Q: What does DFT-r2SCAN give for K3SbO4 [P-43n] ((001) in-plane biaxial strain of -3%)?
A: The ΔE vs. the undeformed cell is 10.38 meV/atom and the mean biaxial stress (tension positive) is -2.641 GPa.

Q: What does DFT-PBEsol give for Ta2V3W [R-3m] (+2% (11-20) biaxial strain, out-of-plane dimension fixed)?
A: The ΔE vs. the undeformed cell is 18.61 meV/atom and the mean biaxial stress (tension positive) is 9.573 GPa.

Task: estimate the PET-MAD-S 1.6 (machine-learned potential) result for Sr2PdLiAs2 [P-6m2] (uniaxial strain ε = +1% along [010]).
Answer: ΔE vs. the undeformed cell 0.491 meV/atom and uniaxial tensile stress (negative in compression) 0.718 GPa

Q: What does rev-vdW-DF2 give for BiAs2InSe2Te4 [Pm] ((001) in-plane biaxial strain of -1.5%)?
A: The ΔE vs. the undeformed cell is 2.889 meV/atom and the mean biaxial stress (tension positive) is -1.078 GPa.

Task: estimate the PET-OMat-S (machine-learned potential) result for Mg8SSe7 [P3m1] (-4.5% biaxial strain in the (0001) plane).
Answer: ΔE vs. the undeformed cell 27.34 meV/atom and mean biaxial stress (tension positive) -3.824 GPa

Task: estimate the PET-OMat-S (machine-learned potential) result for SiO2 [P6322] (uniaxial strain ε = -0.8% along [0001]).
Answer: ΔE vs. the undeformed cell 0.654 meV/atom and uniaxial tensile stress (negative in compression) -1.653 GPa

Q: What does DFT-r2SCAN give for Hf5ZrSn2Ge [Amm2] (uniaxial [010] strain of +2.4%, laterally clamped) (remark: doubtful)?
A: The ΔE vs. the undeformed cell is 8.097 meV/atom.

Q: What does PET-OMat-S (machine-learned potential) give for ZnAuSb [P63mc] (+3% (0001) biaxial strain, out-of-plane dimension fixed)?
A: The ΔE vs. the undeformed cell is 12.62 meV/atom and the mean biaxial stress (tension positive) is 1.929 GPa.

Q: What does PET-MAD-S 1.6 (machine-learned potential) give for BaNiO3 [P63mc] ((0001) in-plane biaxial strain of +0.75%) (remark: doubtful)?
A: The ΔE vs. the undeformed cell is 1.018 meV/atom and the mean biaxial stress (tension positive) is 1.600 GPa.

Q: What does SevenNet-0 (machine-learned potential) give for La4O3 [I4/mmm] (+1% (001) biaxial strain, out-of-plane dimension fixed)?
A: The ΔE vs. the undeformed cell is 2.973 meV/atom and the mean biaxial stress (tension positive) is 2.332 GPa.

Q: What does MACE-MPA-0 (machine-learned potential) give for Cs2MoBr5I [I4mm] ((001) in-plane biaxial strain of -2.25%)?
A: The ΔE vs. the undeformed cell is 2.219 meV/atom and the mean biaxial stress (tension positive) is -0.441 GPa.

Task: estimate the PET-OMat-S (machine-learned potential) result for orthoenstatite MgSiO3 (+3% shear deformation between [010] and [001]).
Answer: ΔE vs. the undeformed cell 2.081 meV/atom and shearing stress (τ) 2.060 GPa

Q: What does DFT-PBEsol give for CoB [Pnma] (+3% shear deformation between [100] and [010])?
A: The ΔE vs. the undeformed cell is 3.784 meV/atom and the shearing stress (τ) is 5.389 GPa.

Q: What does PET-MAD-S 1.6 (machine-learned potential) give for Ba4Mg3Zn [P4/mmm] (+2.4% biaxial strain in the (001) plane, other dimensions held)?
A: The ΔE vs. the undeformed cell is 5.629 meV/atom and the mean biaxial stress (tension positive) is 0.907 GPa.

Q: What does DFT-PBEsol give for BaCu2O2 [I41/amd] (uniaxial strain ε = +1% along [001])?
A: The ΔE vs. the undeformed cell is 0.471 meV/atom and the uniaxial tensile stress (negative in compression) is 1.025 GPa.

Task: estimate the PET-MAD-S 1.6 (machine-learned potential) result for Bi2InS4I [C2/m] (+3% (001) biaxial strain, out-of-plane dimension fixed).
Answer: ΔE vs. the undeformed cell 13.49 meV/atom and mean biaxial stress (tension positive) 2.467 GPa